DFT results

[PET-MAD (a learned potential, unrelaxed)] Sb impurity occupying Si site 3 in the amorphous Ti₀.₃₃Si₀.₆₇ contact film on Si (sample 4, neighbouring atoms: 3 Ti and 2 Si): impurity segregation energy from the bulk = -0.379 eV